compound	space group	functional	remark	highest optical phonon frequency at Γ [cm-1]
BaIrAsO6	P312	LDA	without LO-TO splitting	719
Cs2IrClBr5	I4mm	PET-OMat-S (machine-learned potential)	without LO-TO splitting	287